Calculated properties

Fe10GaAl5 in I422, No. 97, (110) surface plane; RPBE; RPBE E_ad(COOH): -1.42 eV; RPBE E_ad(HCOO): -2.14 eV; E_ads(COOH) − E_ads(HCOO) (RPBE): 0.723 eV
SrSi2O5 in Cmce, No. 64; HSE06 with spin-orbit coupling where it matters, over all directions; effective mass of electrons: 0.44 m_e
Mg3Pt5 in Cmmm, No. 65, (111) surface plane; r2SCAN+rVV10; vacuum work function: 4.3 eV
Mg2SiSe4 in I-4, neutral Se vacancy, Se-rich; r²SCAN; E_f: 3.1 eV
Al8Ge in I4/mmm, No. 139, S interstitial; r²SCAN; change in cell volume induced by one extra sulfur atom: 32.5 Å³; change in the cell's net magnetic moment due to a single sulfur interstitial: 0.00 μB
Er7PtS5 in Cmcm, No. 63, neutral vacant S site, S-rich conditions; r²SCAN; E_f: 4.6 eV
LiScO2 in I41/amd, No. 141; the study of doping limits (r2SCAN+rVV10, against HSE06's band edges); n-type doping limit below the CBM: 0.198 eV; p-type doping limit above the VBM: 1.29 eV
Ba3SnO5 in Amm2, No. 38; r²SCAN; magnetization M: 0.0 μB per atom
Ag2TiTeO6 in R3, No. 146; HSE06; calculated bandgap energy: 2.4 eV
Hf2GaC in P63/mmc, No. 194; r²SCAN; magnetization M: 0.0 μB per atom
Ag16Sn7RuTe8S16 in P1, No. 1, (2-11) surface plane; r2SCAN+rVV10; surface formation energy: 0.4 J/m2
Sc2CdO in R-3m, No. 166, (10-11) surface plane; r²SCAN; surface formation energy: 1.2 J/m2